According to HSE06@PBE, cubic BaSrZnTeO6 in F-43m has a theoretical band gap of 2.79 eV.
According to HSE06@PBE, trigonal GaAl2P3 in P3m1 has a theoretical band gap of 2.26 eV.